formula	theory	remark	log₁₀ of the rate coefficient in cm³ molecule⁻¹ s⁻¹ at 100 °C in the high-pressure limit	log₁₀ of the rate coefficient in cm³ molecule⁻¹ s⁻¹ at 200 °C in the high-pressure limit	log₁₀ of the rate coefficient in cm³ molecule⁻¹ s⁻¹ at 300 °C in the high-pressure limit	log₁₀ of the rate coefficient in cm³ molecule⁻¹ s⁻¹ at 400 °C in the high-pressure limit
gas-phase protolysis Ni(CH2CHCH2)2 + CH3C(O)OH → Ni(CH2CHCH2)(CH3C(O)O) + CH3CHCH2	transition-state theory with Eckart tunneling on ωB97M-V//ωB97X-D3(BJ)	this method missed its lab check on rates	-20.5	-19.4	-18.6	-18.0
formation of Pt(CH2)(CH3)(CO)2 and OH from Pt(CH3)2(CO)2 and a free O atom via gas-phase abstraction	transition-state theory with Eckart tunneling on ωB97M-V//ωB97X-D3(BJ)	not checked against measurements	-13.0	-12.8	-12.6	-12.4